compound & symmetry & theory & result \\
\hline
Ir2CuAl4 & R-3m, rhombohedral & BLYP & D(E) averaged from about 0.2 eV below to about 0.2 eV above E_F 0.259 states/eV per atom \\
KBaSb & P-62m & MS2 & computed minimum direct band gap 0.888 eV \\
FeRuPt4Ni4 & P4mm, tetragonal & HSEsol & computed band-gap energy 0.00 eV \\
C3S2 & Cmce, orthorhombic & PBEsol+D3(BJ) & computed minimum direct band gap 2.143 eV \\